First-principles data

According to rev-vdW-DF2, a stack of α-In2Se3-type Ga2Se3 (fourfold side down), α-In2Se3-type Ga2Se3 (fourfold side up) and α-In2Se3-type Ga2Se3 (fourfold side up) (bottom to top) in AbBcA BaCcB CbAaC stacking (site letters run upward through the stack, cations lowercase and anions uppercase) (remark: not checked against measurements) has a lattice constant (fixed at the lone layer's) of 3.808 Å.
According to LDA, an antiparallel bilayer of MoSe2 sliding from AbA BaB to AbA CbC stacking (sites lettered from the bottom, anions in capitals) (remark: not checked against measurements) has a lattice constant (fixed at the lone layer's) of 3.244 Å, a sliding barrier (out of AbA BaB stacking) of 37.47 meV per unit cell, a sliding barrier per area (out of AbA BaB stacking) of 4.111 meV/Å², a sliding barrier (out of AbA CbC stacking) of 3.00 meV per unit cell and a peak interlayer shear stress (out of AbA BaB stacking) of 825 MPa.
According to LDA, a 5-layer stack of MoS2 in AbA BaB CbC BaB AbA stacking (sites lettered from the bottom, anions in capitals) (remark: not checked against measurements) has a lattice constant (fixed at the lone layer's) of 3.120 Å, an electrostatic potential step (vacuum above minus below) of 0.0 mV and an out-of-plane 2D polarization (positive upward) of 0.000 pC/m.
According to r²SCAN+rVV10, 6-layer WSe2 with AbA BcB CaC AbA BcB CaC stacking (site letters run upward through the stack, cations lowercase and anions uppercase) has a lattice constant (fixed at the lone layer's) of 3.303 Å, an electrostatic potential step (vacuum above minus below) of -244.8 mV and an out-of-plane 2D polarization (positive upward) of -2.168 pC/m.
At the LDA level, a 5-layer stack of BN in Ab Bc Ca Bc Ab stacking (site letters run upward through the stack, cations lowercase and anions uppercase) (remark: not checked against measurements) shows a lattice constant (fixed at the lone layer's) of 2.489 Å, an electrostatic potential step (vacuum above minus below) of 0.0 mV and an out-of-plane 2D polarization (positive upward) of 0.000 pC/m.
At the rev-vdW-DF2 level, 5-layer WS2 with AbA BcB AbA BaB AbA stacking (site letters run upward through the stack, cations lowercase and anions uppercase) (remark: not checked against measurements) shows a lattice constant (fixed at the lone layer's) of 3.170 Å, an interlayer binding energy (per interface) of 22.71 meV/Å², an electrostatic potential step (vacuum above minus below) of 0.1 mV and an out-of-plane 2D polarization (positive upward) of 0.001 pC/m.
According to optB86b-vdW, a stack of α-In2Se3 (fourfold side down), α-In2Se3 (fourfold side up) and α-In2Se3 (fourfold side down) (bottom to top) in AbBcA CbAaC BcCaB stacking (site letters run upward through the stack, cations lowercase and anions uppercase) (remark: not checked against measurements) has a lattice constant (fixed at the lone layer's) of 4.047 Å, an interlayer binding energy (per interface) of 19.45 meV/Å², an electrostatic potential step (vacuum above minus below) of -1196.5 mV and an out-of-plane 2D polarization (positive upward) of -10.594 pC/m.
At the rev-vdW-DF2 level, a pair of identically oriented H-MoTe2 monolayers gliding over each other from AbA BcB to AbA CaC stacking (biaxial strain of +1%, stacking sequence read from the bottom up, capital letters denote anions) (remark: not checked against measurements) shows a lattice constant (fixed at the lone layer's with this strain) of 3.558 Å, a change in the electrostatic potential step (vacuum above minus below) of 127.1 mV, a switchable 2D polarization (half the magnitude of the change in the vertical dipole per area) of 0.563 pC/m, a 2D elastic constant C11 of one layer of 81.9 N/m and a 2D elastic constant C12 of one layer of 18.7 N/m.